First-principles data

HSE06+D3 gives a free-standing 2D crystal of SeTe$_{2}$ (parallel-stacked bilayer, Te on top of Te) (remark: doubtful: a label or description may not fit the structure that was computed) an electron affinity of 5.27 eV.
MACE-MPA-0 (machine-learned potential) gives Y2CdZn (space group Pmma) a bulk modulus of 54 GPa.